DFT results

formula	symmetry	system	functional	remark	result
copper	No. 225	(100) cleavage with In replacing Cu atoms at the fracture plane, In coverage 3.92 atoms nm⁻² or 1 per 4 primitive 1×1 cells, no net cell charge, cleavage through a 1.79 Å interlayer gap, In on the relaxed free surface after separation	r²SCAN	-	Bader charge on In 0.33 e; shortest indium-copper distance 2.588 angstrom; height of indium relative to the outermost substrate atom 0.54 angstrom
bare InAs(110) surface	-	surface In atom (bonded to 3 As, and to Cl of the adsorbate; 0.3 Å below the adsorbate-free surface's top heavy atom) beside the adsorbed product of the step TiCl4 → TiCl3* + Cl*, adsorbed at a surface density of 0.64 × 10¹⁴ per cm²	r2SCAN on r2SCAN+rVV10 geometries	the product may have lower forms	ground-state QTAIM charge of In 0.99 e; Bader atomic charge q(In) in the core-hole final state, hole charge counted 1.12 e
In atom dissolved interstitially in amorphous Ir45Ta55	-	seeded in the largest open-volume sites and relaxed, site-averaged	r²SCAN	a learned potential made the glass	q_Bader(In) at the energy minimum 0.13 e; V_Bader(In) at the energy minimum 16.6 Å³; local moment on the In atom at its resting site 0 Bohr magnetons; nearest-neighbor distance of In in the relaxed structure 2.63 angstrom
indium phosphide	-	V_P–Mg_In complex, charge state 0	r²SCAN	the vacancy's electrons may be shared out unevenly	average net Bader charge of 2 indium atoms at a distance of 2.9 Å from the defect centre 0.53 e; average net Bader charge of 3 phosphorus atoms at a distance of 3.1 Å from the defect centre -1.11 e; Bader effective charge of an individual In atom at a distance of 3.6 Å from the defect center 0.74 e; average net Bader charge of 2 phosphorus atoms at a distance of 4.2 Å from the defect centre -0.81 e; average net Bader charge of 2 phosphorus atoms at a distance of 4.3 Å from the defect centre -0.82 e; Bader effective charge of an individual P atom at a distance of 4.4 Å from the defect center -0.81 e